Calculated properties

compound, system, theory, remark, "log10 of the rate constant in cm³ molecule⁻¹ s⁻¹ (100 °C, high-pressure limit)", "log10 of the rate constant in cm³ molecule⁻¹ s⁻¹ (200 °C, high-pressure limit)", "log10 of the rate constant in cm³ molecule⁻¹ s⁻¹ (300 °C, high-pressure limit)", "log10 of the rate constant in cm³ molecule⁻¹ s⁻¹ (400 °C, high-pressure limit)"
the gas-phase reaction MoOCl4 + Si(OH)(CH3)(OSiH3)2 → Mo(OSi(CH3)(OSiH3)2)(OH)Cl4, second reactant: a molecular model of a silanol beside a methyl; surface modeled: a low-k organosilicate, transition-state theory with Eckart tunneling on PW6B95-D3(BJ)//ωB97X-D3(BJ) (ωB97X-V for some structures), not checked against measurements, -27.6, -25.4, -23.9, -22.8
reaction InCl3(g) + Si2H6(g) → In(SiH3)Cl2(g) + SiH3Cl(g), -, transition-state theory with Eckart tunneling on r²SCAN-D4//ωB97X-D3(BJ), not checked against measurements, -27.7, -24.9, -23.0, -21.6
gas-phase oxidative addition Ir(Me-amd)(CO)2 + H2 → IrH2(Me-amd)(CO)2, "Me-amd: N,N'-dimethylacetamidinate", transition-state theory with Eckart tunneling on r²SCAN-D4//ωB97X-D3(BJ), the same calculation in ωB97M-V missed its lab check on rates; may be far slower at low pressure, -22.9, -20.6, -19.1, -18.0
addition reaction MoOCl3 + CH3OH → Mo(CH3O)(OH)Cl3 in the gas phase, -, transition-state theory with Eckart tunneling on r²SCAN-D4//ωB97X-D3(BJ), not checked against measurements; may be far slower at low pressure, -20.6, -19.6, -18.8, -18.2
gas-phase reaction HfI4 + cyclo[NHSiH2NHSiH2] → Hf(cyclo[NSiH2NHSiH2])I3 + HI, second reactant: a molecular model of a silazane ring of two Si; surface modeled: silicon nitride, transition-state theory with Eckart tunneling on ωB97M-V//ωB97X-D3(BJ), not checked against measurements; a structure keeps a stray imaginary mode, -20.2, -19.1, -18.3, -17.7
gas-phase formation of SnHCl and SiH3SiH2Cl from SnCl2 and Si2H6 via ligand exchange, -, transition-state theory with Eckart tunneling on PBE0-D3(BJ)//ωB97X-D3(BJ), not checked against measurements, -23.4, -21.5, -20.3, -19.4
gas-phase reaction TiCl4 + cyclo[CH2SiH2CH2SiH2] → Ti(CH2SiH2CH2SiH2Cl)Cl3, second reactant: a molecular model of a carbosilane ring of two Si; surface modeled: a low-k organosilicate, transition-state theory with Eckart tunneling on r²SCAN-D4//ωB97X-D3(BJ), "not checked against measurements; another of the model's groups binds in the highest saddle, which may lie too low", -33.1, -29.2, -26.7, -24.8
the gas-phase reaction HF + SiH(OSiH3)3 → H2 + SiF(OSiH3)3, second reactant: a molecular model of a hydride; surface modeled: silica, transition-state theory with Eckart tunneling on CCSD(T)//ωB97X-D3(BJ), not checked against measurements, -30.8, -27.0, -24.5, -22.7
gas-phase oxidative addition Ir(C2H4)Cp + CH3CH2I → Ir(C2H4)(C2H5)CpI, -, transition-state theory with Eckart tunneling on ωB97M-V//ωB97X-D3(BJ), this method missed its lab check on rates; may be far slower at low pressure; backside and radical paths weren't searched, -17.9, -17.4, -17.0, -16.7
gas-phase reaction WCl5 + cyclo[OSiH2OSiH2] → W(OSiH2OSiH2Cl)Cl4, second reactant: a molecular model of a siloxane ring of two Si; surface modeled: silica, transition-state theory with Eckart tunneling on PBE0-D3(BJ)//ωB97X-D3(BJ), "not checked against measurements; overstated, as the saddle lies below the reactants; strong spin-orbit coupling is left out", -9.6, -9.6, -9.9, -10.4
the gas-phase reaction Mo(MeCp)(CO)(NO) + Si(OH)(NH2)3 → MoH(OSi(NH2)3)(MeCp)(CO)(NO), second reactant: a molecular model of a silanol on nitride; surface modeled: silicon nitride, transition-state theory with Eckart tunneling on r²SCAN-D4//ωB97X-D3(BJ), "not checked against measurements; overstated, as the saddle lies below the reactants", -10.3, -11.6, -12.4, -13.0
vapor-phase conversion of GaF3 and SiH3 into GaF2 and SiH3F by an abstraction mechanism, -, transition-state theory with Eckart tunneling on PBE0-D3(BJ)//ωB97X-D3(BJ), "overstated, as the saddle lies below the reactants", -9.4, -9.4, -9.6, -9.9
protonolysis reaction SiH(CH3)3(g) + CH3OH(g) → Si(CH3)3(OCH3)(g) + H2(g), -, transition-state theory with Eckart tunneling on ωB97M-V//ωB97X-D3(BJ), this method missed its lab check on rates, -33.6, -29.5, -26.8, -24.9
gas-phase abstraction Rh(Me-amd)(CO)2 + H → Rh(CH3NC(CH3)NCH2)(CO)2 + H2, "Me-amd: N,N'-dimethylacetamidinate", transition-state theory with Eckart tunneling on r²SCAN-D4//ωB97X-D3(BJ), not checked against measurements, -9.1, -9.4, -9.6, -9.7
gas-phase Si2H6 activation by Rh(CH2CHCH2)(CO) through oxidative addition to yield Rh(CH2CHCH2)(SiH3)2(CO), -, transition-state theory with Eckart tunneling on CCSD(T)//ωB97X-D3(BJ), "the same calculation in ωB97M-V missed its lab check on rates; in ωB97M-V at 300 °C it's limited by collisions, so only an upper bound; overstated, as the saddle lies below the reactants; may be far slower at low pressure; its basis overbinds saddles with such heavy atoms, so the barrier is probably too low", -9.5, -9.4, -9.4, -9.4
gas-phase reaction HfCpCl3 + B(OH)(OSiH3)2 → Hf(OB(OSiH3)2)Cl3 + CpH, second reactant: a molecular model of boron's hydroxyl; surface modeled: silica, transition-state theory with Eckart tunneling on PW6B95-D3(BJ)//ωB97X-D3(BJ), "not checked against measurements; another of the model's groups binds in the highest saddle, which may lie too low; part of the path wasn't followed, so the barrier may be higher", -27.1, -25.0, -23.6, -22.5
the gas-phase ligand exchange Ga(CH3)3 + SiH(CH3)3 → GaH(CH3)2 + Si(CH3)4, -, transition-state theory with Eckart tunneling on ωB97M-V//ωB97X-D3(BJ), not checked against measurements, -32.3, -28.8, -26.4, -24.7
gas-phase reaction MoCl5 + cyclo[CH2SiH2CH2SiH2] → Mo(CH2SiH2CH2SiH2Cl)Cl4, second reactant: a molecular model of a carbosilane ring of two Si; surface modeled: a low-k organosilicate, transition-state theory with Eckart tunneling on PBE0-D3(BJ)//ωB97X-D3(BJ) (ωB97X-V for some structures), not checked against measurements, -25.8, -23.6, -22.2, -21.1
gas-phase reaction Hf(CH3O)3Cp + Si(OH)2(OSiH3)2 → Hf(OSi(OH)(OSiH3)2)(CH3O)3 + CpH, second reactant: a molecular model of a geminal silanol; surface modeled: silica, transition-state theory with Eckart tunneling on PBE0-D3(BJ)//ωB97X-D3(BJ), not checked against measurements, -20.2, -19.9, -19.6, -19.4
protonolysis reaction ZrF4(g) + HI(g) → ZrF3I(g) + HF(g), -, transition-state theory with Eckart tunneling on CCSD(T)//ωB97X-D3(BJ), "the same calculation in ωB97M-V missed its lab check on rates; its basis overbinds saddles with such heavy atoms, so the barrier is probably too low", -17.2, -16.3, -15.6, -15.1
gas-phase ligand exchange Rh(hfac)(CO)2 + AlH3 → RhH(CO)2 + AlH2(hfac), hfac: hexafluoroacetylacetonate, transition-state theory with Eckart tunneling on r²SCAN-D4//ωB97X-D3(BJ), "not checked against measurements; in ωB97M-V at 300 °C it's limited by collisions, so only an upper bound; overstated, as the saddle lies below the reactants; the pair may be trapped as a complex", -9.4, -9.3, -9.3, -9.2
reaction TiBr4(g) + SiH2Cl2(g) → Ti(SiHCl2)Br3(g) + HBr(g), -, transition-state theory with Eckart tunneling on PBE0-D3(BJ)//ωB97X-D3(BJ), not checked against measurements, -38.1, -33.0, -29.6, -27.2
the gas-phase abstraction Co(tmeda)Cl2 + H → Co(CH3N(CH2)CH2CH2N(CH3)CH3)Cl2 + H2, tmeda: tetramethylethylenediamine, transition-state theory with Eckart tunneling on PW6B95-D3(BJ)//ωB97X-D3(BJ), not checked against measurements; spin-contaminated, -18.4, -17.1, -16.3, -15.6
gas-phase silylation MoH2Cp2 + SiH2Cl2 → MoH(SiHCl2)Cp2 + H2, -, transition-state theory with Eckart tunneling on r²SCAN-D4//ωB97X-D3(BJ), not checked against measurements, -35.7, -31.1, -28.0, -25.8
vapor-phase conversion of Si(CH3)3(N(CH3)2) to SiH(CH3)2(N(CH3)2) through ligand exchange with Si2H6 (coproduct CH3SiH2SiH3), -, transition-state theory with Eckart tunneling on PBE0-D3(BJ)//ωB97X-D3(BJ), not checked against measurements, -52.4, -44.7, -39.6, -36.1
the gas-phase silylation Zn(C2H5)2 + SiHCl3 → Zn(SiCl3)(C2H5) + C2H6, -, transition-state theory with Eckart tunneling on PBE0-D3(BJ)//ωB97X-D3(BJ), not checked against measurements, -31.1, -27.8, -25.6, -24.0
gas-phase silylation Ir(C2H4)2Cp + SiH4 → Ir(C2H4)2(SiH3) + CpH, -, transition-state theory with Eckart tunneling on ωB97M-V//ωB97X-D3(BJ), not checked against measurements, -31.2, -27.3, -24.8, -22.9
addition reaction MoOCl4 + CH3OH → Mo(CH3O)(OH)Cl4 in the gas phase, -, transition-state theory with Eckart tunneling on PW6B95-D3(BJ)//ωB97X-D3(BJ) (ωB97X-V for some structures), not checked against measurements; may be far slower at low pressure, -26.5, -24.1, -22.4, -21.2
gas-phase reaction HCl + Si(NH2)4 → NH3 + SiCl(NH2)3, second reactant: a molecular model of an amino group; surface modeled: silicon nitride, transition-state theory with Eckart tunneling on PW6B95-D3(BJ)//ωB97X-D3(BJ), "not checked against measurements; overstated, as the saddle lies below the reactants", -10.9, -11.4, -11.7, -11.9
the gas-phase protolysis Ni(CH2CHCH2)2 + HCl → Ni(CH2CHCH2)Cl + CH3CHCH2, -, transition-state theory with Eckart tunneling on PBE0-D3(BJ)//ωB97X-D3(BJ), the same calculation in ωB97M-V missed its lab check on rates, -16.9, -16.1, -15.5, -15.0
gas-phase NH3 activation by Pt(CH3)2(CO) through oxidative addition to yield PtH(CH3)2(NH2)(CO), -, transition-state theory with Eckart tunneling on PW6B95-D3(BJ)//ωB97X-D3(BJ), the same calculation in ωB97M-V missed its lab check on rates; may be far slower at low pressure, -29.1, -25.8, -23.6, -22.0
gas-phase formation of AlH(C2H5)2 and AlH2(C2H5) from Al(C2H5)3 and AlH3 via ligand exchange, -, transition-state theory with Eckart tunneling on CCSD(T)//ωB97X-D3(BJ), "not checked against measurements; in ωB97M-V at 300 °C it's limited by collisions, so only an upper bound; overstated, as the saddle lies below the reactants; the pair may be trapped as a complex", -9.4, -9.3, -9.5, -9.8